We ran optB88-vdW//rev-vdW-DF2 on a SiO adsorbate on Si-terminated Mo3Si(110) bearing 11.8 O atoms nm⁻² (surface cell area 1.35 nm²) (remark: the same calculation in rev-vdW-DF2 missed its lab check on clean surfaces; the surface itself rearranges; the layer rearranges into a higher form than its reference, and a lower one may exist; the layer has a lower arrangement that the search missed) and found that its E_ad (negative = bound) is -2.18 eV and its change in adsorption energy relative to the clean surface (positive = weaker binding) is 0.34 eV. When Si3H8 adsorbed on the CH2CHCH2-precovered Si-terminated NiSi2(111) surface (5.2 CH2CHCH2/nm²) (surface cell area 1.15 nm²) is calculated with r2SCAN+rVV10//rev-vdW-DF2 (remark: the same calculation in rev-vdW-DF2 missed its lab check on clean surfaces; the surface itself rearranges; the layer has a lower arrangement that the search missed; the search may have missed a lower arrangement of the layer), the E_ad (negative = bound) is -0.50 eV and the change in adsorption energy relative to the clean surface (positive = weaker binding) is 0.02 eV. When dicobalt hexacarbonyl tert-butylacetylene adsorbed on Si(111), with one Cl on each top Si atom (adsorbed as the whole molecule, 0.87 per square nanometre) is calculated with ωB97M-V//r2SCAN+rVV10 (remark: not checked against measurements), the energy of adsorption, negative when adsorption is favorable is -0.81 eV. We ran optB88-vdW//rev-vdW-DF2 on AlHF2 adsorbate on NiAl(100), Al-terminated (remark: the same calculation in rev-vdW-DF2 missed its lab check) and found that its E_ad (negative = bound) is -2.57 eV and its formation energy relative to Al(s), HF(g) and H2(g) is -5.06 eV.